{"compound": "(1 0 0) AlGa2NP2 surface", "space_group": "I-4m2, #119", "system": "3.6 Å thick film", "method": "GGA-PBEsol", "IP [eV]": 5.3}
{"compound": "Cd6SSe5", "space_group": "P31m", "system": "(10-10) surface, 19.2 Å film", "method": "HSE06", "IP [eV]": 6.3}
{"compound": "Li2HgSiSe4", "space_group": "I-42m", "system": "(100) surface, 11.4 Å film", "method": "r²SCAN", "IP [eV]": 5.2}
{"compound": "WSSe", "space_group": "Pnma, #62", "system": "atomically thin sheet, 2L", "method": "HISS", "IP [eV]": 5.7}
{"compound": "AgLaCs2I6", "system": "film with its surfaces parallel to the (10-10) planes, ca. 7 Å thick, outermost iodine exchanged for bromine", "method": "r²SCAN", "IP [eV]": 5.4}
{"compound": "(1 1 0) Na2KSb surface", "space_group": "Fm-3m, #225", "system": "8.2 Å thick film", "method": "HISS", "IP [eV]": 3.6}
{"compound": "AgAlS2", "space_group": "R-3m", "system": "(11-20) surface, 12.3 Å film", "method": "r2SCAN+D3(BJ)", "IP [eV]": 6.1}
{"compound": "Si2GeSn", "space_group": "P2/m", "system": "(100) surface, 20.0 Å film, hydrogen-capped", "method": "GGA-PBEsol", "IP [eV]": 3.9}
{"compound": "RbSb", "space_group": "P21/c", "system": "(010) surface, 7.2 Å film", "method": "HSE06", "IP [eV]": 3.0}
{"compound": "(0 1 0) ZnBeSe2 surface", "space_group": "Pmn21, #31", "system": "7.6 Å thick film", "method": "r2SCAN+rVV10", "IP [eV]": 5.9}
{"compound": "(0 0 1) InNa5O4 surface", "space_group": "Pmmn, #59", "system": "10.9 Å thick film", "method": "GGA-PBEsol", "IP [eV]": 4.4}
{"compound": "(11-20) Al2Ga2P3As surface", "space_group": "P3m1, #156", "system": "9.7 Å thick film", "method": "HSE06", "IP [eV]": 6.0}